Computed values

Task: estimate the DFT-r2SCAN result for Mg4NiAu2 (space group R-3m).
Answer: N(E) within ~0.4 eV of EF 0.344 states/eV per atom

Q: What does DFT-PBEsol give for Co₃Si (space group Pm3̄m, #221)?
A: The formation energy from the elements is -0.33 eV atom⁻¹.

Q: What does WC give for Ge substituting for As in VMn2As (space group Fm-3m) (1 in 8)?
A: The N(E) within ~0.4 eV of EF is 0.582 states/eV per atom.

Q: What does MS-B86bl give for Zn substituting for Co in CsCl-type CoSi (space group Pm-3m) (1 in 16) (remark: doubtful: it includes the strain energy of another functional's geometry)?
A: The energy of substitution is 3.49 eV.

Q: What does DFT-r2SCAN give for Sc2Ti2SiGe (space group Imma)?
A: The mass density is 4.316 g/cc, the average nearest-neighbor distance is 2.741 Å, the a is 5.510 Å, the lattice constant b is 5.510 Å, the c lattice constant is 14.51 Å and the Si–neighbour distance averaged over the 9 closest atoms is 2.774 Å.

Q: What does DFT (LDA) give for the (112̄0) face of AlGa₄N₂P₃ (space group R3m, #160) (7.2 Å thick) (remark: doubtful: it includes the strain energy of another functional's geometry)?
A: The surface energy σ is 0.67 J m-2.

Q: What does AM05 give for YSi (space group P2₁/m, #11)?
A: The N(E) within ~0.4 eV of EF is 0.547 states/eV per atom.

Task: estimate the DFT-HSE06 result for the (112̄0) face of HgAsP (space group P3m1, #156) (5.2 Å thick) (remark: doubtful: this k-mesh is coarse for a metal).
Answer: VBM depth below vacuum 4.89 eV